formula	symmetry	system	functional	defect emission peak energy [eV]	classical barrier for nonradiative carrier capture [eV]
Cl₆NbRb	C2/c	Zr-on-Nb substitution	the study of a defect (r2SCAN, against HSE06's band edges)	0.59	0.05